O-site vacancy in an amorphous InGaZnO4 model cooled at 270 K/ps, 168-atom sample no. 1, Fermi level at the conduction band minimum, against ½O2 by r2SCAN (remark: a learned potential made the glass; not checked against measurements; corrected for the glass's own relaxation) → lowest formation energy plus long-range migration barrier (charge +2) 3.57 eV
missing oxygen atom in amorphous In-Ga-Zn oxide with In, Ga and Zn in the atomic ratio 3:1:1, 168-atom sample no. 1, Fermi level at the conduction band minimum, against ½O2 by HSE06 (remark: a learned potential made the glass; not checked against measurements) → lowest formation energy plus long-range migration barrier (charge +2) 3.19 eV
missing oxygen atom in amorphous In-Ga-Zn oxide with In, Ga and Zn in the atomic ratio 3:2:1, 174-atom sample no. 7, Fermi level at the conduction band minimum, against ½O2 by r2SCAN (remark: a learned potential made the glass; not checked against measurements) → lowest formation energy plus long-range migration barrier (charge +2) 3.16 eV
H_i in a-In-Zn-O (In:Zn = 1:3), 153-atom sample no. 4, Fermi level at the conduction band minimum, against ½H2 by HSE06 (relaxed in HSE06) (remark: a learned potential made the glass; the activation energy is too high, to judge by measurements; the highest saddle's energy is only estimated) → lowest formation energy plus long-range migration barrier (charge +1) 0.22 eV
interstitial H in amorphous In-Ga-Zn-O with an In:Ga:Zn atomic ratio of 2:2:1, 168-atom sample no. 6, Fermi level at the conduction band minimum, against ½H2 by DD-PBE0 (remark: a learned potential made the glass; the activation energy is too high, to judge by measurements; corrected for the glass's own relaxation) → lowest formation energy plus long-range migration barrier (charge +1) 0.56 eV
missing oxygen atom in amorphous In-Ga-Zn oxide with In, Ga and Zn in the atomic ratio 2:3:1, 174-atom sample no. 7, Fermi level at the conduction band minimum, against ½O2 by r2SCAN (remark: a learned potential made the glass; not checked against measurements; a lower path may be missing) → lowest formation energy plus long-range migration barrier (charge +2) 3.45 eV
interstitial H in amorphous In-Zn oxide (In:Zn = 1:1), 162-atom sample no. 7, Fermi level at the conduction band minimum, against ½H2 by HSE06 (relaxed in HSE06) (remark: a learned potential made the glass; the activation energy is too high, to judge by measurements) → lowest formation energy plus long-range migration barrier (charge +1) -0.23 eV
V_O defect in amorphous In2O3, 180-atom sample no. 2, Fermi level at the conduction band minimum, against ½O2 by HISS (remark: a learned potential made the glass; not checked against measurements; corrected for the glass's own relaxation) → lowest formation energy plus long-range migration barrier (charge +2) 3.15 eV
interstitial H in amorphous In-Ga-Zn-O with an In:Ga:Zn atomic ratio of 3:1:2, 168-atom sample no. 6, Fermi level at the conduction band minimum, against ½H2 by DD-PBE0 (remark: a learned potential made the glass; the activation energy is too high, to judge by measurements; the highest saddle's energy is only estimated; corrected for the glass's own relaxation) → lowest formation energy plus long-range migration barrier (charge +1) 0.32 eV
H_i in a-In-Zn-O (In:Zn = 5:1), 174-atom sample no. 3, Fermi level at the conduction band minimum, against ½H2 by HISS (remark: a learned potential made the glass; the activation energy is too high, to judge by measurements; corrected for the glass's own relaxation) → lowest formation energy plus long-range migration barrier (charge +1) -0.13 eV
interstitial H in amorphous In-Ga-Zn oxide (In:Ga:Zn = 1:4:1), 174-atom sample no. 1, Fermi level at the conduction band minimum, against ½H2 by r2SCAN (remark: a learned potential made the glass; the activation energy is too high, to judge by measurements) → lowest formation energy plus long-range migration barrier (charge +1) 0.48 eV
missing oxygen atom in amorphous In-Ga-Zn oxide with In, Ga and Zn in the atomic ratio 2:1:3, 162-atom sample no. 6, Fermi level at the conduction band minimum, against ½O2 by HSE06 (relaxed in HSE06) (remark: a learned potential made the glass; not checked against measurements) → lowest formation energy plus long-range migration barrier (charge +2) 3.00 eV